Calculated properties

[r²SCAN] Sn7In2(10-10) surface (P-31m, no. 162), 19.7 Å thick layer: calculated electronic band gap = 0.0 eV
[r2SCAN+rVV10] CoY3(001) surface (Pnma, no. 62), 12.3 Å thick layer (remark: doubtful: it includes the strain energy of another functional's geometry): specific surface energy = 1.3 J/m^2
[GGA-PBEsol] NbHf3C2Si2 (P3m1, no. 156), Hf_Nb^{×}, 32 atoms/cell: density of states within about 0.4 eV of the Fermi energy = 0.368 states/eV per atom
[HISS] Mg4Sr(110) surface (I4/m, no. 87), 15.2 Å thick layer: calculated electronic band gap = 0.0 eV
[MACE-MPA-0 (machine-learned potential)] CrMo2(0001) surface (P-3m1, no. 164), 13.2 Å thick layer: specific surface energy = 3.1 J/m^2
[HSE] TaNbSbO7F (Amm2): ρ = 6.677 g/cc, nearest-neighbor distance averaged over all atoms = 1.956 angstrom, length of lattice vector a = 3.809 angstrom, b lattice parameter = 6.427 angstrom, lattice parameter c = 10.70 angstrom, mean separation ⟨d⟩ between niobium and its 7 closest neighbors = 2.025 angstrom
[r2SCAN+D3(BJ)-ATM] VRb2Cl3F (Immm, no. 71) (remark: not the ground state): hole effective mass m_h* harmonically averaged over directions = 2.552 m_e, largest local magnetic moment (spin contribution) = 2.400 μB
[GGA-PBEsol] Pt12PdIn3 (P4/mmm), neutral Pd-on-In antisite (site 2 of 2), 32-atom cell: density of states within about 0.4 eV of the Fermi energy = 0.925 states/eV per atom
[WC] ScPtGa (Pnma), Ta substituting for Sc, 1 in 8 (remark: doubtful: it includes the strain energy of another functional's geometry): energy of substitution = 1.9 eV
[PET-OMat-S (machine-learned potential)] RuZr5 (C2/m, no. 12): V/N = 21 Å³/atom
[SG4] Al3ZnNi4(110) surface (P4/mmm, no. 123), 6.1 Å thick layer (remark: doubtful: it includes the strain energy of another functional's geometry): specific surface energy = 1.9 J/m^2
[r²SCAN] ZnBeSe2 (P-4m2, no. 115), I_Se, 1 out of 16: length of lattice vector a = 3.833 angstrom, lattice parameter c = 5.533 angstrom, average bond length at the dopant site (4 nearest neighbors) = 2.740 angstrom, volume change per atom = 2.292 %
[MVS] PtIrCaSi2(100) surface (P4/nmm, no. 129), 8.2 Å thick layer: density of states within about 0.2 eV of the Fermi energy = 0.449 states/eV per atom
[r²SCAN] ZnSc2 (I4/mmm, no. 139): formation energy per atom = -0.3 eV/atom
[GGA-PBEsol] NiRu4Si5(100) surface (C2/m, no. 12), 17.6 Å thick layer: calculated electronic band gap = 0.0 eV
[MACE-MPA-0 (machine-learned potential)] Al4CdAs4Se(11-20) surface (R3m, no. 160), 6.1 Å thick layer: specific surface energy = 0.5 J/m^2
[r²SCAN] Au3Zr(100) surface (Pmmn, no. 59), 7.2 Å thick layer: calculated electronic band gap = 0.0 eV
[r²SCAN] Y15PbN16 (Im-3m): length of lattice vector a = 9.815 angstrom
[BEEF-vdW] RuZr4N2 (Cmcm, no. 63), Hf_Zr (next to 2 N and 2 Ru), 1 out of 16 (remark: doubtful: it includes the strain energy of another functional's geometry): energy of substitution = 0.0 eV
[GGA-PBEsol] Co2NiCu2 (I4mm): lowest zone-centre optic mode frequency (negative when imaginary) = 115.8 1/cm
[r2SCAN+rVV10] MoZnF6(11-20) surface (R-3, no. 148), 10.4 Å thick layer: specific surface energy = 0.7 J/m^2
[vdW-DF3-opt2] NiAg5Cu6Sn4 (Pm), neutral Sn vacancy (next to 8 Ag and 4 Cu), 32-atom cell: density of states within about 0.4 eV of the Fermi energy = 0.343 states/eV per atom
[PET-OMat-S+D3(BJ) (machine-learned potential)] Bi2SrO4 (R-3m, no. 166), Ge_Bi, 1 out of 8: energy of substitution = -1.3 eV
[MS0] GaRbSbH (P3m1, no. 156), Ga_Sb^{×}, 36-atom supercell, referenced to the pure elements (remark: doubtful: it includes the strain energy of another functional's geometry): formation enthalpy = 1.6 eV
[HSE] Mg4SrGe3 (P4/mmm, no. 123): density of states within about 0.4 eV of the Fermi energy = 0.112 states/eV per atom
[r²SCAN] zinc-blende InAs (F-43m), Re substituting for In, 3.7% Re: length of lattice vector a = 6.095 angstrom, average bond length at the dopant site (4 nearest neighbors) = 2.417 angstrom, volume change per atom = -0.650 %
[HSE] Pd6TiY (Pmm2, no. 25): V/N = 16 Å³/atom
[HSE] ZrCuCsSe3 (Cmcm, no. 63), V_Zr^{×}, 36 atoms/cell (remark: doubtful: the moment doesn't fit the electron count, so bands are partly filled on this k-mesh): calculated largest energy gap near the Fermi level = 0.699 eV, calculated HOMO-LUMO gap = 0.000 eV, net spin magnetization integrated over the cell = 3.008 μB, largest local magnetic moment (spin contribution) = 0.238 μB
[r²SCAN] thallium hexafluorogermanate (Tl2GeF6) (Fm-3m, no. 225), O_F, 1 out of 24 (remark: doubtful: the cell's symmetry or starting geometry may have kept it from a lower structure): calculated largest energy gap near the Fermi level = 4.154 eV
[HSE] orthorhombic bismuth metasilicate (Cmc21, no. 36): calculated largest energy gap near the Fermi level = 4.022 eV, calculated HOMO-LUMO gap = 4.022 eV
[GGA-PBEsol] iridium monoboride (IrB), (100) slab, ≈8 Å thick, Ir → Co substitution at the outermost Ir sites: density of states within about 0.2 eV of the Fermi energy = 0.652 states/eV per atom, spin polarization near the Fermi level = -4.46 %, largest local magnetic moment (spin contribution) = 0.700 μB
[r²SCAN] Zn4Ni5Cr(110) surface (P4/mmm, no. 123), 5.5 Å thick layer (remark: doubtful: the cells may be in different spin or electronic states, so their differences needn't come from the stated change): nearest-neighbor distance averaged over all atoms = 2.447 angstrom, slab thickness d between the centres of the outermost atoms = 4.072 angstrom, minimum interatomic distance = 2.385 angstrom